{"compound": "amorphous SiO2 with 4.1 OH per nm²", "system": "reaction [C6H6N]* + MoO2Cl2 → Cl* + [C6H6N]MoO2Cl at a full inhibitor layer of aniline (bound by aniline + OH* → C6H6N* + H2O; 3.4 per nm²), less one molecule per cell,, 1.45 nm² cell, gas at 10 Pa", "method": "transition-state theory on r2SCAN+rVV10", "remark": "not checked against measurements; one patch of a glass that a learned potential made; the slab has a lower form; with estimated vibrations", "log10 of the prefactor of the reaction from the adsorbed state in s⁻¹ (400 °C)": 13.2, "log10 of the rate constant of the reaction from the adsorbed state in s⁻¹ (400 °C)": 1.3}
{"compound": "bare ruthenium(0001)", "system": "reaction [C6H17N2Si]* + Ru(EtCp)2 → EtCp* + [C6H17N2Si]Ru(EtCp)* (Ru(EtCp)2 = bis(ethylcyclopentadienyl)ruthenium) at a full inhibitor layer of bis(dimethylamino)dimethylsilane (bound by SiMe2(NMe2)2 → SiC6H17N2* + ½ H2; 1.9 per nm²), 1.57 nm² cell, gas at 10 Pa", "method": "transition-state theory on r2SCAN+rVV10", "remark": "not checked against measurements; a structure isn't fully relaxed; from a constrained structure, not a true saddle; with estimated vibrations", "log10 of the prefactor of the reaction from the adsorbed state in s⁻¹ (250 °C)": 12.8, "log10 of the rate constant of the reaction from the adsorbed state in s⁻¹ (250 °C)": -28.2}
{"compound": "bare molybdenum(110)", "system": "reaction Mo(NtBu)2(NMe2)2 → Mo(NtBu)(NMe2)2* + NtBu* (Mo(NtBu)2(NMe2)2 = bis(tert-butylimido)bis(dimethylamido)molybdenum) at a full inhibitor layer of trimethoxy(propyl)silane (bound by Si(nPr)(OMe)3 → SiC5H13O2* + CH2O* + ½ H2; 2.0 per nm²), less one molecule per cell,, 1.54 nm² cell, gas at 10 Pa", "method": "transition-state theory on r2SCAN+rVV10", "remark": "not checked against measurements; a structure isn't fully relaxed; from a constrained structure, not a true saddle; the inhibitors move aside, over an unknown barrier; the top may be a constrained point on the way into the layer; with estimated vibrations", "log10 of the prefactor of the reaction from the adsorbed state in s⁻¹ (250 °C)": 9.9, "log10 of the rate constant of the reaction from the adsorbed state in s⁻¹ (250 °C)": -26.5}
{"compound": "bare tungsten(110)", "system": "reaction Hf(NMe2)4 → Hf(NMe2)3* + NMe2* (Hf(NMe2)4 = tetrakis(dimethylamido)hafnium) at a full inhibitor layer of pyridine (bound by pyridine → C5H4N* + ½ H2; 4.7 per nm²), less one molecule per cell,, 1.48 nm² cell, gas at 10 Pa", "method": "transition-state theory on r2SCAN+rVV10", "remark": "not checked against measurements; the inhibitors move aside, over an unknown barrier; with estimated vibrations", "log10 of the prefactor of the reaction from the adsorbed state in s⁻¹ (250 °C)": 8.2, "log10 of the rate constant of the reaction from the adsorbed state in s⁻¹ (250 °C)": -16.3}
{"compound": "amorphous HfO₂ film surface with an areal OH density of 6.7/nm²", "system": "reaction imidazole → N2C3H3* + H* (by N-H scission), 1.19 nm² cell, gas at 10 Pa", "method": "transition-state theory on r2SCAN+rVV10", "remark": "this method missed its lab check on sticking probabilities; one patch of a glass that a learned potential made; with estimated vibrations", "log10 of the prefactor of the reaction from the adsorbed state in s⁻¹ (250 °C)": 12.8, "log10 of the rate constant of the reaction from the adsorbed state in s⁻¹ (250 °C)": 7.8}
{"compound": "clean (100)-oriented TiN surface", "system": "reaction HBpin → C6H12BO2* + H* (by C-H scission, on the surface's metal atoms; HBpin = pinacolborane), 1.16 nm² cell, gas at 10 Pa", "method": "transition-state theory on r2SCAN+rVV10", "remark": "this method missed its lab check on sticking probabilities; with estimated vibrations", "log10 of the prefactor of the reaction from the adsorbed state in s⁻¹ (250 °C)": 12.2, "log10 of the rate constant of the reaction from the adsorbed state in s⁻¹ (250 °C)": -6.6}
{"compound": "bare copper(111)", "system": "reaction [C5H4N]* + HfCp(NMe2)3 → NMe2* + [C5H4N]Hf(C5H5)(NMe2)2* (HfCp(NMe2)3 = (cyclopentadienyl)tris(dimethylamido)hafnium) at a full inhibitor layer of pyridine (bound by pyridine → C5H4N* + ½ H2; 4.7 per nm²), 1.48 nm² cell, gas at 10 Pa", "method": "transition-state theory on r2SCAN+rVV10", "remark": "not checked against measurements; from a constrained structure, not a true saddle; with estimated vibrations", "log10 of the prefactor of the reaction from the adsorbed state in s⁻¹ (250 °C)": 12.7, "log10 of the rate constant of the reaction from the adsorbed state in s⁻¹ (250 °C)": -42.8}
{"compound": "a-Si₃N₄ with 4.3 NH₂/nm² and 4.3 NH/nm²", "system": "reaction [C6H5S]* + HfCl4 → Cl* + [C6H5S]HfCl3 at a full inhibitor layer of benzenethiol (bound by PhSH + NH2* → C6H5S* + NH3; 3.4 per nm²), less one molecule per cell,, 1.16 nm² cell, gas at 10 Pa", "method": "transition-state theory on r2SCAN+rVV10", "remark": "not checked against measurements; an unconfirmed saddle; its edge-sharing tetrahedra may be unusually reactive; one patch of a glass that a learned potential made; the slab has a lower form; with estimated vibrations", "log10 of the prefactor of the reaction from the adsorbed state in s⁻¹ (250 °C)": 13.1, "log10 of the rate constant of the reaction from the adsorbed state in s⁻¹ (250 °C)": -5.4}
{"compound": "Si0.5Ge0.5(100)-(2×1), with one H on each dimer atom", "system": "reaction GeH4 → GeH3* + H* (opening one of the surface's Si-Ge bonds), 1.22 nm² cell, gas at 10 Pa", "method": "transition-state theory on r2SCAN+rVV10", "remark": "this method missed its lab check on sticking probabilities; one random arrangement of the alloy; with estimated vibrations", "log10 of the prefactor of the reaction from the adsorbed state in s⁻¹ (250 °C)": 12.5, "log10 of the rate constant of the reaction from the adsorbed state in s⁻¹ (250 °C)": -7.5}
{"compound": "amorphous TiO₂ film surface with an areal OH density of 4.1/nm²", "system": "reaction [C6H5N]H* + Ru(EtCp)2 → [C6H5N]Ru(EtCp)* + EtCpH (Ru(EtCp)2 = bis(ethylcyclopentadienyl)ruthenium) at a full inhibitor layer of aniline (bound by aniline + OH* → C6H6N* + H2O; 2.7 per nm²), less one molecule per cell,, 1.46 nm² cell, gas at 10 Pa", "method": "transition-state theory on r2SCAN+rVV10", "remark": "not checked against measurements; an unconfirmed saddle; one patch of a glass that a learned potential made; with estimated vibrations", "log10 of the prefactor of the reaction from the adsorbed state in s⁻¹ (250 °C)": 14.1, "log10 of the rate constant of the reaction from the adsorbed state in s⁻¹ (250 °C)": -8.1}
{"compound": "OH-covered Cu₂O(100) (5.6 bridging OH per nm²), a model for native Cu oxide", "system": "reaction Hf(NMe2)4 → Hf(NMe2)3* + NMe2* (Hf(NMe2)4 = tetrakis(dimethylamido)hafnium) at a full inhibitor layer of ethanol (bound by EtOH + OH* → C2H5O* + H2O; 5.6 per nm²), less one molecule per cell,, 1.43 nm² cell, gas at 10 Pa", "method": "transition-state theory on r2SCAN+rVV10", "remark": "not checked against measurements; an unconfirmed saddle; with estimated vibrations", "log10 of the prefactor of the reaction from the adsorbed state in s⁻¹ (250 °C)": 8.8, "log10 of the rate constant of the reaction from the adsorbed state in s⁻¹ (250 °C)": -9.5}
{"compound": "amorphous Ta2O5 with 4.7 OH per nm²", "system": "reaction Ru(EtCp)(dmpd) → Ru(EtCp)* + dmpd* (Ru(EtCp)(dmpd) = (2,4-dimethylpentadienyl)(ethylcyclopentadienyl)ruthenium), 1.27 nm² cell, gas at 10 Pa", "method": "transition-state theory on r2SCAN+rVV10", "remark": "this method missed its lab check on sticking probabilities; a lower path may exist; one patch of a glass that a learned potential made; the slab has a lower form; with estimated vibrations", "log10 of the prefactor of the reaction from the adsorbed state in s⁻¹ (250 °C)": 14.0, "log10 of the rate constant of the reaction from the adsorbed state in s⁻¹ (250 °C)": -13.4}
{"compound": "amorphous Al₂O₃ film surface with an areal OH density of 7.2/nm²", "system": "reaction Mo(CO)6 → Mo(CO)5* + CO at a full inhibitor layer of benzenethiol (bound by PhSH + OH* → C6H5S* + H2O; 2.7 per nm²), less one molecule per cell,, 1.11 nm² cell, gas at 10 Pa", "method": "transition-state theory on r2SCAN+rVV10", "remark": "not checked against measurements; one patch of a glass that a learned potential made; the slab has a lower form; with estimated vibrations", "log10 of the prefactor of the reaction from the adsorbed state in s⁻¹ (250 °C)": 13.1, "log10 of the rate constant of the reaction from the adsorbed state in s⁻¹ (250 °C)": -2.0}
{"compound": "amorphous MoO3 with 4.1 OH per nm² (a model of molybdenum's native oxide)", "system": "reaction [C6H6N]* + MoCl5 → Cl* + [C6H6N]MoCl4 at a full inhibitor layer of aniline (bound by aniline + OH* → C6H6N* + H2O; 2.7 per nm²), 1.46 nm² cell, gas at 10 Pa", "method": "transition-state theory on r2SCAN+rVV10", "remark": "not checked against measurements; from a constrained structure, not a true saddle; one patch of a glass that a learned potential made; with estimated vibrations", "log10 of the prefactor of the reaction from the adsorbed state in s⁻¹ (400 °C)": 13.2, "log10 of the rate constant of the reaction from the adsorbed state in s⁻¹ (400 °C)": 2.1}
{"compound": "amorphous Si₂N₂O surface model with NH₂, OH and NH groups at respective areal densities of 1.7, 3.4 and 3.4 nm⁻²", "system": "reaction O-[C3H9Si]* + MoO2Cl2 → O-MoOCl2(O[C3H9Si])* at a full inhibitor layer of (dimethylamino)trimethylsilane (bound by SiMe3(NMe2) + H* → SiC3H9* + C2H7N; 2.5 per nm²), 1.18 nm² cell, gas at 10 Pa", "method": "transition-state theory on r2SCAN+rVV10", "remark": "not checked against measurements; its edge-sharing tetrahedra may be unusually reactive; one patch of a glass that a learned potential made; the slab has a lower form; with estimated vibrations", "log10 of the prefactor of the reaction from the adsorbed state in s⁻¹ (400 °C)": 11.1, "log10 of the rate constant of the reaction from the adsorbed state in s⁻¹ (400 °C)": -1.5}